Simulation summary

compound	space group	case	theory	CBM depth below vacuum [eV]	observed
tetragonal indium(III) phosphide (InP)	#136	(100) slab, 7.2 Å thick	DFT-LDA	4.3	InP (F-43m): electron affinity = 4.3 eV ((100) face, cleaned and annealed surface, UV photoemission)
monoclinic Ga<sub>5</sub>AlP<sub>4</sub>As<sub>2</sub>(010) surface	#8	11.7 Å thick	optB88-vdW	4.2	-